| formula | symmetry | system | theory | average volume per atom [A^3/atom] |
|---|---|---|---|---|
| ordered In0.5Ga0.25Al0.25Sb0.75As0.25 | P1 | +2% (001) biaxial strain | LDA | 29.7 |
| scandium tantalum oxide (ScTaO4) | I-4m2 | - | SevenNet-l3i5 (machine-learned potential) | 13.5 |
| ordered SrSe0.25Te0.75 | Cmmm | - | PBEsol | 34.4 |
| barium strontium zinc germanide (BaSrZnGe) | Amm2 | - | HSE12s | 33.4 |
| strontium gold antimonide (Sr2AuSb) | Amm2 | - | LDA | 29.7 |
| intermetallic BaRhInSn | R3m | - | rev-vdW-DF2 | 29.2 |
| Al3PSb2 | P3m1 | at 3 gigapascals | r²SCAN | 25.2 |
| calcium magnesium nitride (Ca2MgN2) | C2/m | - | MACE-MPA-0 (machine-learned potential) | 17.4 |